formula	space group	system	method	remark	result	experimental value
Cs4Li2MgHfAs4	I-42m	-	optB86b-vdW	-	net spin moment 0.00 μB per atom	-
CsTi15AlSn4Bi4	P-6m2	-	r2SCAN+rVV10	-	D_calc 6.55 g/cm³; signed distance to the hull of all other phases (positive above) 58 meV per atom; atomisation energy per atom 4.42 eV atom⁻¹; electronic density of states at the Fermi level N(E_F) 0.70 per eV per atom	-
Na2B4N5H	No. 62	-	r2SCAN	-	formation enthalpy -1.01 eV atom⁻¹	-
K2MgSe2	No. 72	-	r2SCAN+rVV10	-	shear modulus μ 10 GPa; tensile modulus 27 GPa	-
PdHf11O24	No. 1	-	r2SCAN	-	cell volume per atom 11.5 A^3/atom	-
LiCdInI4	Pnma	-	r2SCAN	-	formation enthalpy -0.84 eV atom⁻¹	-
Ni8HfNb15O48	No. 1	-	r2SCAN+U	-	cell volume per atom 11.2 A^3/atom	-
Rb4LiSc2CuP4(001) surface	No. 111	-	HSE06, as a correction to r2SCAN+rVV10	-	IP_HSE06 1.48 eV; EA (HSE06, most stable surface) -0.58 eV	-
LiPt3	I4/mmm	-	r2SCAN	-	formation enthalpy -0.34 eV atom⁻¹	-
hexagonal Ni2In(11-23) surface	No. 194	ISPIN = 1	r2SCAN	-	surface formation energy 1.31 J/m²	-
Li2MgFe2Ti5N10	No. 8	-	r2SCAN	-	bulk modulus B_0 206 GPa	-
MgSc5Nb6O24	No. 1	-	r2SCAN	-	shear modulus μ 68 GPa; tensile modulus 178 GPa	-
KZr2N3(101) surface	No. 139	-	r2SCAN	-	ionization potential 3.12 eV	-
CaNi2O5	No. 2	face: (0 0 1)	r2SCAN+U+rVV10	-	largest {hkl} Wulff area fraction 23 %; Wulff shape flatness 1.43; elongation of the equilibrium crystal habit 1.12; degree of sphericity of the equilibrium crystal habit 0.89; contribution of {001} to the surface area of the equilibrium crystal shape (ECS) 23 %	-
Ca2Th5N6Cl2F4	R-3m	-	r2SCAN+rVV10	-	shear modulus μ 29 GPa; tensile modulus 76 GPa	-
WMoTe4	Pmc21	-	vdW-DF-cx	-	computed energy band gap 0.75 eV	-
SrLaPSe	P4/mmm	-	r2SCAN	-	cell volume per atom 29.2 A^3/atom	-
LiBe2InTe4	I-4	-	r2SCAN+rVV10	-	net spin moment 0.00 μB per atom	-
NaTaSe2	No. 187	-	G0W0 with spin-orbit coupling	-	computed energy band gap 0.78 eV	-
Y2RuPd	No. 123	-	r2SCAN	-	net spin moment 0.00 μB per atom	-
Sc2HfTaRu4	R-3m	-	r2SCAN	-	net spin moment 0.00 μB per atom	-
MgIrB	P6222	-	r2SCAN	-	cell volume per atom 12.6 A^3/atom	-
Cs5BiHfO3	Cmc21	-	r2SCAN+rVV10	-	cell volume per atom 37.4 A^3/atom	-
Pt2B(10-13) surface	No. 194	-	r2SCAN	-	workfunction 5.21 eV	-
GeS	No. 86	-	r2SCAN+rVV10	-	D_calc 3.97 g/cm³; signed distance to the hull of all other phases (positive above) 75 meV per atom; atomisation energy per atom 3.79 eV atom⁻¹	GeS (Pnma): cohesive energy 715 kJ/mol (heats of formation); GeS (amorphous): density 3.31 g/cm³ (freshly precipitated powder)
MgInSbTe	No. 31	-	HSE06	-	computed lowest direct bandgap 1.50 eV; computed band gap including spin-orbit coupling 1.35 eV	-
La4C3	I-43d	-	HSE06	-	computed energy band gap 0.60 eV	-
K3BiO	No. 12	-	r2SCAN+rVV10	-	bulk modulus B_0 15 GPa	-
CdZn2Sn3N6(116) surface	No. 82	-	r2SCAN+rVV10	may be polar	surface formation energy 2.11 J/m²	-
ordered CdTe0.75S0.25(11-23) surface	No. 160	-	r2SCAN+rVV10	-	surface formation energy 0.45 J/m²	-
Nb4CoGa	No. 125	-	r2SCAN	the magnetic order is undecided	net spin moment 0.17 μB per atom	-
RbMgF3	No. 63	-	r2SCAN+rVV10, for its lowest face	-	surface formation energy per unit area 0.24 J/m²; ionization potential of the surface 6.28 eV	-